Simulation summary

Formula; Space group; Method; Bulk modulus K [GPa]
rhombohedral LaZr6Ni7In3Bi4; R3, rhombohedral; DFT-r2SCAN; 112
tetragonal ScMnPd2; P4/mmm, tetragonal; DFT-r2SCAN; 122